Within r2SCAN+rVV10, Cu2 Ge2 Y1 [I4/mmm] is found to have a current spin polarisation (positive for majority spin) of 0.0 %.

Cr3Si-type V3Pt was studied in r²SCAN, where its calculated density equals 10.49 g/cm³, its cohesive energy per atom equals 5.42 eV/atom and its total density of states (TDOS) at EF equals 1.03 per eV per atom.

Within GW (G0W0@r2SCAN), Li1 N1 Sr1 [P4/nmm] (start: r²SCAN) is found to have a computed band gap of 1.97 eV.

ZrAl3-type Pd3Tl [I4/mmm] was studied in r²SCAN, where its formation enthalpy equals -0.25 eV/atom.

Within r2SCAN+rVV10, BSCl [P21/c] is found to have a calculated density of 2.50 g/cm³, a formation energy with respect to competing phases of 37 meV atom⁻¹ and a cohesive energy per atom of 4.31 eV/atom.

B5 C1 Na1 [P4mm] was studied in GW (G0W0@r2SCAN), where its computed band gap equals 2.41 eV.

Bi1 F7 Tl2 [Cm] was studied in r²SCAN, where its formation enthalpy equals -2.24 eV/atom.

Within r²SCAN, Au2 C2 K3 N2 [C2/m] is found to have a calculated density of 4.17 g/cm³, a formation energy with respect to competing phases of 124 meV atom⁻¹, a cohesive energy per atom of 4.12 eV/atom and a total density of states (TDOS) at EF of 0.05 per eV per atom.